Calculated properties

r²SCAN+rVV10//rev-vdW-DF2 gives the reaction Al(iPr-amd)(C2H5)* → Al(iPr-amd)* + C2H5* on Al/Cu-terminated θ-CuAl2(101) (iPr-amd: N,N'-diisopropylacetamidinate) (remark: this method puts whole depositions too far uphill) a ΔE of reaction with adsorbates at infinite separation of 0.36 eV.
r²SCAN+rVV10 gives the reaction Si-C + HCl → Si-Cl + H-C of one molecule with one Si-C bond in hydrogen-free silicon oxycarbide glass with 9 atomic percent carbon (simulated as Si$_{42}$C$_{10}$O$_{64}$) (3 typical bonds, averaged) (remark: this method missed its lab check on reaction energies; the glass is a bond-switching model) a Δ$_r$E relative to the infinitely separated molecule and glass, negative if exoergic of 1.57 eV.
rev-vdW-DF2 on r²SCAN+rVV10 geometries predicts that the reaction Si-O + H2S → Si-SH + H-O of one molecule with one Si-O bond in a-SiOCN (11 at.% H, Si$_{40}$O$_{40}$N$_{18}$C$_{10}$H$_{14}$ supercell) (3 typical bonds, averaged) (remark: the same calculation in r2SCAN+rVV10 missed its lab check on reaction energies; the glass is a bond-switching model; at some sites the attacked bond doesn't fully break) has a Δ$_r$E relative to the infinitely separated molecule and glass, negative if exoergic of 1.98 eV.
rev-vdW-DF2 gives the reaction CH3C(CH)C(CH)CH3* → CH3C(C)C(CH)CH3* + H* on Al/Ru-terminated RuAl(110) (remark: not checked against measurements) a ΔE of reaction with adsorbates at infinite separation of -0.41 eV.
HSE06-D3(BJ)//r²SCAN+rVV10 with a CCSD(T) cluster correction gives the etch step (*O)SiF2(CH3) + HF(g) + NH3(g) → *OH + NH3(g) + SiF3(CH3)(g) (HF breaking the last Si-O back bond, with NH3 as the proton's relay) on α-cristobalite SiO$_2$ cut along the (101) plane and hydroxylated to 4.9 Q³ Si–OH groups per nm² (simulation box with 1.63 nm² in-plane area) (remark: not checked against measurements) a ΔE$_{rxn}$ with reactants and products at infinite separation of 0.09 eV, an E(adsorbed products) − E(separated reactants) of -0.98 eV and an energy cost of releasing both volatile products from the surface into the gas phase of 1.07 eV.
PBE0-D3(BJ) on r²SCAN+rVV10 geometries predicts that the reaction Si-O + NH3 → Si-NH2 + H-O of one molecule with one Si-O bond in non-crystalline TiSi$_2$O$_6$ (3 typical bonds, averaged) (remark: the same calculation in r2SCAN+rVV10 missed its lab check on reaction energies; a learned potential made the glass; the search is unsure in glasses with a metal; at some sites the attacked bond doesn't fully break; at some sites it includes a lasting rearrangement of the glass) has a Δ$_r$E relative to the infinitely separated molecule and glass, negative if exoergic of 0.76 eV.
r²SCAN+rVV10 predicts that the etch step (*Ge)(*Si)GeH2 → the surface without it + GeH2(g) (GeH2 leaving; once the site has reacted with 1 H2) on (2×1)-reconstructed Si$_{0.5}$Ge$_{0.5}$(100) surface with each dimer atom terminated by one hydrogen atom (at the Ge that starts bonded to H at 1.53, H at 1.54, Si at 2.39 and Ge at 2.43 Å, whose 2.39 Å bond breaks, whose 2.43 Å bond breaks, 1.22 nm² cell) (remark: this method missed its lab check on desorption; one random arrangement of the alloy) has a rxn energy (to sep. products) of 4.16 eV.
rev-vdW-DF2 gives the surface step Ir(acac)2* + O* → Ir(acac)* + CH$_3$C(O)$_2$CHC(CH$_3$)O* on the iridium (100) surface (acac: acetylacetonate) (remark: this method puts whole depositions too far uphill) a ΔE of reaction with adsorbates at infinite separation of -0.04 eV.
rev-vdW-DF2 predicts that SiHCl* → SiH* + Cl* on the Ni/Si-terminated NiSi(010) surface (lattice parameters b < a < c) (remark: not checked against measurements) has a ΔE of reaction with adsorbates at infinite separation of -0.18 eV.
rev-vdW-DF2 predicts that the reaction TiCpCl3* + H* → TiCpCl2* + HCl* on Si-terminated TiSi(210) (axes b < c < a) (remark: this method puts whole depositions too far uphill) has a ΔE of reaction with adsorbates at infinite separation of 0.72 eV.
r²SCAN+rVV10 gives the etch step (*N)3Si(NH2) + HCl(g) → (*N)2SiCl(NH2) + *NH (HCl breaking the Si-N back bond) on amorphous Si3N4 with 4.3 NH2 and 4.3 NH per nm² (initial d(Si–N) = 1.73, 1.73, 1.79, 1.79 Å at one Si site, 1.16 nm² supercell) (remark: not checked against measurements; one patch of a glass that a learned potential made; one site of one small amorphous model; the surface is metastable, as it has a lower form) a reaction energy ΔE = E(product) − E(separated reactants), most favorable site found of -1.45 eV.
RPBE//rev-vdW-DF2 predicts that breakdown of CH$_3$C(O)$_2$CHC(CH$_3$)O already adsorbed on platinum (111) into CH$_3$C(CH)O* and CH$_3$C(O)O* (remark: not checked against measurements) has a ΔE of reaction with adsorbates at infinite separation of -1.78 eV.
HSE06-D3(BJ)//r²SCAN+rVV10 predicts that the reaction SiCl4(g) + H* → SiCl3* + HCl(g) (exchange with a surface group; the two bonds swap partners) at a surface Ge atom on H-covered Ge(001)-2×1 (2.56 nm² cell) (remark: not checked against measurements) has an energy of the separated products relative to the separated reactants of -0.01 eV.
r²SCAN+rVV10//rev-vdW-DF2 gives the reaction Al(CH3)2Cl2* → Al(CH3)Cl2* + CH3* on Al-terminated Ni2Al3(10-11) (remark: this method puts whole depositions too far uphill) a ΔE of reaction with adsorbates at infinite separation of -0.74 eV.
r²SCAN+rVV10 predicts that the reaction SiH3* → SiH2* + H* (decomposition of an adsorbed fragment; the group's H moves to a surface N atom that is two bonds from its site, and its Si atom bonds to a surface In atom that is three or more bonds from its site) at two bonded surface atoms (In-H and N-SiH3) on otherwise clean InN(10-10) (1.61 nm² cell) (remark: not checked against measurements; other bonds change too; the product isn't quite the equation's) has a reaction energy of 0.31 eV.
HSE06-D3(BJ)//r²SCAN+rVV10 gives the reaction H(g) + H* → H2(g) (abstraction by a radical) at a surface Sn atom next to Ge on hydrogen-terminated Ge(001)-2×1 surface (slab model with a 2.56 nm² lateral cell) (remark: not checked against measurements) an energy of the separated products relative to the separated reactants of -1.71 eV, a reaction energy to the adsorbed product state, referenced to the separated reactants, before desorption of -1.75 eV and a desorption energy of the volatile product of 0.04 eV.
r²SCAN+rVV10//rev-vdW-DF2 predicts that the reaction Co(acac)2* → Co(CH3C(O)CC(CH3)O)(acac)* + H* on Co/Si-terminated CoSi2(110) (acac: acetylacetonate) (remark: this method puts whole depositions too far uphill; may be bound too weakly, as this method favours another spin) has a ΔE of reaction with adsorbates at infinite separation of 0.66 eV.
rev-vdW-DF2 gives the loss of one Cl atom from adsorbed RhCl3 to the Rh(111) surface, leaving RhCl2* and Cl*, at an oxygen precoverage of 9.9 atoms per nm² (lateral cell area: 1.01 nm²) (remark: this method puts whole depositions too far uphill; the layer rearranges into a higher form than its reference, and a lower one may exist; the search may have missed a lower arrangement of the layer) a ΔE of reaction with adsorbates at infinite separation of 0.36 eV.
r²SCAN+rVV10//rev-vdW-DF2 predicts that the reaction MoH2Cp2* → MoHCp2* + H* on Mo/Si-terminated tetragonal MoSi2(110) (remark: this method puts whole depositions too far uphill) has a ΔE of reaction with adsorbates at infinite separation of 0.35 eV.
ωB97M-V//r²SCAN+rVV10 predicts that the ligand transfer F* + Hacac → acac* + HF, which hands acac to a top In atom (originally bonded to 3 O and 3 F) on fluorinated bixbyite In2O3(111), with 3.4 F per nm² (1.78 nm² cell) (remark: not checked against measurements; the ligand ends on another atom) has a reaction energy from the most stable bound state found to the separated products of 1.12 eV.
r²SCAN+rVV10//rev-vdW-DF2 predicts that the reaction Al(CH3CH(CH2)CH3)(acac)* → Al(acac)* + CH3CH(CH2)CH3* on Al-terminated NiAl(100) (acac: acetylacetonate) (remark: this method puts whole depositions too far uphill) has a ΔE of reaction with adsorbates at infinite separation of 0.57 eV.
r²SCAN+rVV10//rev-vdW-DF2 predicts that the reaction CH3OH* → CH3* + OH* on Ru(0001) precovered with 2.5 acac per nm² (1.59 nm² cell, acac: acetylacetonate) (remark: not checked against measurements) has a ΔE of reaction with adsorbates at infinite separation of -1.26 eV.
r²SCAN on r²SCAN+rVV10 geometries predicts that the reaction Si-Si + HCl → Si-Cl + H-Si of one molecule with one Si-Si bond in SiOₓ glass (x = 1.75, simulated as Si$_{40}$O$_{70}$) (scission of a representative 2.38 Å Si–Si bond, attacked end attached to 3 O and 1 Si, leaving end to 3 O and 1 Si at 107°, 108° and 118° relative to the scissile bond) (remark: the same calculation in r2SCAN+rVV10 missed its lab check on reaction energies; the glass is a bond-switching model) has a Δ$_r$E relative to the infinitely separated molecule and glass, negative if exoergic of 0.41 eV.
r²SCAN+rVV10 gives the reaction O-H* + (O)2HfCl2* → (O)3HfCl* + HCl (later ligand exchange; following O-H* + HfCl4 → O-HfCl3* + HCl and then O-H* + O-HfCl3* → (O)2HfCl2* + HCl; the grafted Hf is bonded to two O and one OH of the surface) on hydroxylated alpha-Al$_2$O$_3$ (0001) surface with 15.3 bridging OH groups per square nanometre (slab model with a 1.37 nm² lateral cell) (remark: not checked against measurements; may be largely strain) a net reaction energy to the desorbed, separated products of 2.42 eV, an E$_{rxn}$, adsorbed final state, no desorption of 2.00 eV and a desorption energy of the volatile product of 0.42 eV.